Interstitial Ag in monoclinic HfO2 [P21/c] (charge +2, spin 1/2, about Ci symmetry, nucleus: O with 1 Ag at 2.07 Å and 3 Hf at 2.13 to 2.23 Å, 2.07 Å from the atom with the most spin, mean of 2 alike) was studied in HSE06, where its isotropic part of the ¹⁷O hyperfine tensor equals -31.3 MHz, its ¹⁷O dipolar hyperfine coupling T (A∥ = a_iso + 2T) equals -26.8 MHz, its CQ(¹⁷O) equals -4.40 MHz, its EFG asymmetry (Vxx − Vyy)/Vzz equals 0.42, its net spin within the atom's Voronoi cell equals 0.153 electrons and its integrated s spin density inside the atomic PAW sphere equals 0.005 electrons.